DFT results

[r²SCAN] orthorhombic Ge1 Sc2 (Pnma): average Bader volume per Sc atom = 14.2 Å^3, average Bader volume per Ge atom = 32.1 Å^3